Na2In2S3Te (space group No. 5) by AM05 => electron band mass 0.27 m0
Al2Cu (space group No. 139) by N12-SX => density of states within about 0.2 eV of the Fermi energy 0.297 states/eV per atom, avg. Fermi velocity vF 12.86 10⁵ m/s
Hf2Zr2Se7Te (space group No. 6) by PET-OMat-S (machine-learned potential) (remark: doubtful: it includes the strain energy of another functional's geometry) => ΔEf -1.28 eV per atom
MgSn5O6 (space group No. 99), at 3 GPa by rev-vdW-DF2 => calculated Eg 0.28 eV
TiZr8 (space group P6/mmm) by PBEsol => elastic stiffness coefficient c33 214.3 GPa, elastic stiffness coefficient c44 31.49 GPa, Poisson's ratio (Voigt–Reuss–Hill average) 0.303, polycrystalline P-wave velocity 4.983 km s⁻¹, polycrystalline shear wave velocity 2.649 km s⁻¹, Debye characteristic temperature from elastic data 317.0 K
RbNa2AgO2 (space group No. 139) by r2SCANh => volume 17.9 A^3/atom
Cd2RhAl3 (space group R-3m), at 10 GPa by PET-OMat-S (machine-learned potential) => VRH shear modulus G 52.22 GPa, isotropic Young's modulus in the Voigt–Reuss–Hill (VRH) scheme 139.1 GPa, elastic stiffness coefficient c11 186.5 GPa, elastic stiffness coefficient c12 94.03 GPa, elastic stiffness coefficient c13 110.7 GPa, elastic stiffness coefficient c33 257.3 GPa
RuSe2 (space group No. 136) by PBEsol+DMFT => maximum PM-phase persistent d-shell moment 0.105 μ_B, largest unscreened (instantaneous) d-shell local moment 1.467 μ_B, quasiparticle mass renormalization 1.108
Sb2Ga2NAs3 (space group No. 156) by r2SCAN => volume 25.2 A^3/atom
Sn2HfSSe5 (space group No. 156) by HSE06 => calculated min. direct gap 1.645 eV, directional harmonic mean hole mass ⟨1/mh*⟩⁻¹ 0.514 m0
Hg3Cd5S7Se (space group No. 156), fixed Hg3Zn5S7Se cell by B1WC => calculated min. direct gap 1.364 eV
Y2CoPdC (space group No. 123) by SevenNet-0 (machine-learned potential) => volume 17.8 A^3/atom
Pb4SSeTe2 (space group Imma), +3% shear strain between [010] and [001] by r2SCAN => mean NN distance 3.097 Å, distance from sulfur to the closest atom in its first coordination shell 3.040 Å, maximum first-shell bond length around sulfur 3.053 Å
NaAgTlAlS4 (space group No. 82) by PET-OMat-S (machine-learned potential) => elastic stiffness coefficient c44 17.77 GPa, Poisson's ratio (Voigt–Reuss–Hill average) 0.377, polycrystalline P-wave velocity 3.790 km s⁻¹, polycrystalline shear wave velocity 1.683 km s⁻¹, Debye characteristic temperature from elastic data 193.3 K
Zn3SeTe2 (space group No. 21), (001) in-plane biaxial strain of +0.75% by r2SCAN => directional harmonic mean hole mass ⟨1/mh*⟩⁻¹ 0.312 m0, ΔE vs. the undeformed cell 0.756 meV per atom, average in-plane stress (tensile positive) 0.745 GPa
Mo4Au3O12 (space group No. 204) by r2SCAN => density of states within about 0.4 eV of the Fermi energy 0.289 states/eV per atom